DFT results

Crystal; Symmetry; System; Theory; Remark; Result
AgCrDyO4; P4/nmm; -; PBE+U; -; enthalpy of formation -2.3 eV/atom
α′-CoFe; -; -3.6% (001) biaxial strain, out-of-plane dimension fixed; PET-OMat-S (machine-learned potential); -; lowest q = 0 optical phonon frequency ν_opt (minus sign if imaginary) 269.9 cm^-1
AuFe4InSe8; F-43m; -; PBEsol; -; calculated energy gap 0.0 eV
AlN2Ti; P3m1; -; PBE; doubtful: it includes the strain energy of another functional's geometry; enthalpy of formation -1.2 eV/atom
B2 LuAu; Pm-3m; +2% biaxial strain in the (001) plane; r2SCAN; -; "crystal density 14.11 g cm⁻³; average distance from each atom to its closest neighbor 3.054 Å; distance from lutetium to the closest atom in its first coordination shell 3.054 Å; longest Lu bond length in the first coordination shell 3.054 Å"
ordered Ge0.4Si0.6O2; C2; -; rigid-ion Morse (force field); -; V/N 24 Å³/atom
SeTeW; -; sheet, ε_biax = +1.5% in plane; PBE; without LO-TO splitting; top zone-centre optical mode 269 cm^-1
BC2N; Pmm2; -; PBEsol; -; enthalpy of formation -0.3 eV/atom
ordered In0.5Al0.5Sb; P-4m2; -; PET-OMat-S (machine-learned potential); -; V/N 33 Å³/atom
Ga2LaPd; Cmmm; -; MACE-MPA-0 (machine-learned potential); -; compression modulus 71 GPa
CsCl-type TmCd; Pm-3m; -; MACE-MPA-0 (machine-learned potential); without LO-TO splitting; top zone-centre optical mode 101 cm^-1
C6Si5Sn; P3m1; -; MACE-MPA-0+D3(BJ) (machine-learned potential); -; compression modulus 207 GPa